Calculated properties

Calculations on SnSiC2 (P63mc) (-2.4% biaxial strain in the (0001) plane, other dimensions held) with PBE+D3(BJ) yield an E_strained − E_unstrained of 20.69 meV/atom and a mean in-plane stress σ∥ (positive = tensile) of -11.04 GPa. With HSE06@PBE, we obtain for calcite-type magnesium carbonate a calculated bandgap energy of 7.09 eV. Calculations on Ba2TiSnO6 (barium titanium tin oxide) (P4/mmm) (+1.2% uniaxial strain along [001]) with rigid-ion Morse (force field) yield an E_strained − E_unstrained of 1.053 meV/atom and an applied uniaxial stress (σ > 0 for tension) of 2.061 GPa. Calculations on Cd3S2Se (P3m1) (at 3 GPa) with PBEsol+U yield a volume per atom of 24.7 Å^3/atom.